{"formula": "TiAgGa", "sg": "Amm2", "case": "on the lattice of ScAgGa", "xc": "MS-B86bl", "density of states within about 0.4 eV of the Fermi energy [states/eV per atom]": 0.837}
{"formula": "Sc3Sb2Te", "sg": "Immm", "xc": "LDA", "density of states within about 0.4 eV of the Fermi energy [states/eV per atom]": 0.414}
{"formula": "AlIn5As6", "sg": "P-31m", "xc": "PBEsol", "density of states within about 0.4 eV of the Fermi energy [states/eV per atom]": 0.417, "ω_max(Γ) of the simulation cell [cm-1]": 212.7, "mixing enthalpy with respect to P63/mmc AlAs and P63/mmc InAs [meV atom⁻¹]": 20.67}
{"formula": "Cu3SbTe2S2", "sg": "Cmm2", "xc": "optPBE-vdW", "density of states within about 0.4 eV of the Fermi energy [states/eV per atom]": 0.571, "mixing enthalpy with respect to P-43m Cu3SbS4 and P-43m Cu3SbTe4 [meV atom⁻¹]": 34.60}